Calculated properties

| crystal | system | method | remark | quadrupole coupling C_Q of ¹⁷O [MHz] |
|---|---|---|---|---|
| amorphous InGaZnO$_4$ with a low mass density of 4.75 g cm⁻³ | O atom (bonded to 1 In, 1 Ga and 1 Zn; to 2 In, 1 Ga and 1 Zn without the defect; 1.90 Å from the defect) at interstitial H (charge -1; as a hydroxyl; nearest metals Ga at 2.3 Å, In at 2.6 Å, Zn at 3.0 Å, Ga at 3.1 Å and In at 3.1 Å) | HSE06 on r2SCAN geometries | such values missed their lab check; a learned potential made the glass; metals trap two of the electrons, and in HSE06 such forms are almost never as stable as charge +1 | -3.95 |
| amorphous In-Ga-Zn oxide (In:Ga:Zn = 5:1:3) | O atom (bonded to 3 In and 1 Zn; 3.55 Å from the defect) at interstitial H (charge -1; as a hydroxyl; nearest metals Zn at 2.6 Å, In at 2.8 Å, In at 2.9 Å, In at 3.1 Å and In at 3.1 Å) | LAK on r2SCAN geometries | such values missed their lab check; a learned potential made the glass; metals trap two of the electrons, and in HSE06 such forms are almost never as stable as charge +1; includes a lasting rearrangement of the glass; the sign means little, as η is near 1 | 2.34 |
| amorphous oxide of In and Zn in the atomic ratio 1:3 | O atom (bonded to 4 Zn at 1.95 to 1.97 Å), pristine, quenched model 2 | LAK on r2SCAN geometries | such values missed their lab check; a learned potential made the glass | 3.45 |
| amorphous oxide of In and Zn in the atomic ratio 1:1 | O atom (bonded to 2 In and 1 Zn; 3.22 Å from the defect) at an O vacancy (charge +2; the missing O was bonded to 2 In and 2 Zn; nearest metals Zn at 2.1 Å, In at 2.3 Å, In at 2.5 Å, Zn at 3.0 Å and Zn at 3.1 Å) | HSE06 on r2SCAN geometries | such values missed their lab check; a learned potential made the glass | 4.84 |
| amorphous oxide of In and Zn in the atomic ratio 1:2 | O atom (bonded to 2 In and 1 Zn; 3.33 Å from the defect) at an O vacancy (charge 0; the missing O was bonded to 2 In and 3 Zn; nearest metals Zn at 2.0 Å, In at 2.0 Å, Zn at 2.1 Å, In at 2.2 Å and Zn at 2.5 Å) | HSE06 on r2SCAN geometries | such values missed their lab check; a learned potential made the glass; it may ionize in a larger cell | 3.10 |
| amorphous oxide with a metal composition of In:Ga:Zn = 3:1:2 | O atom (bonded to 2 In, 1 Ga and 1 Zn at 1.90 to 2.15 Å), pristine, quenched model 3 | LAK on r2SCAN geometries | such values missed their lab check; a learned potential made the glass | 1.34 |
| amorphous oxide with a metal composition of In:Ga:Zn = 2:1:3 | O atom (bonded to 2 In and 1 Ga at 1.87 to 2.15 Å), pristine, quenched model 1 | HSE06 on r2SCAN geometries | such values missed their lab check; a learned potential made the glass | 4.37 |